Computed values

We ran evGW0@r2SCAN on Cu2MnSiS3Se in Cm and found that its calculated VBM–CBM gap is 2.22 eV.

When monoclinic Ca2LaAuTe4 in P2/m, No. 10 is calculated with DFT (r2SCAN), the calculated VBM–CBM gap is 0.27 eV.

When LiAgB2S4 in I-4 (+3.38% shear strain between [110] and [001]) is calculated with rMGGAC, the calculated VBM–CBM gap is 2.59 eV.

We ran hybrid DFT (HSE06) on CoNi2Cu3Al6 in Pm and found that its calculated VBM–CBM gap is 0.00 eV.

We ran PBEsol+DMFT on orthorhombic Co10NiPtAl4 in Imm2, No. 44 and found that its calculated VBM–CBM gap is 0.00 eV.

We ran DFT (PBEsol) on monoclinic ordered ZnSi0.25Ge0.75O3 in Cm, No. 8 (+2% biaxial strain in the (010) plane) and found that its calculated VBM–CBM gap is 2.59 eV.

We ran DFT-LDA on Sc7Ni2Te2 in Imm2 (+1.5% uniaxial strain along [100]) and found that its calculated VBM–CBM gap is 0.00 eV.

When Tl2SnF2Cl4 in C2/m is calculated with RS-DDH, the calculated VBM–CBM gap is 4.88 eV.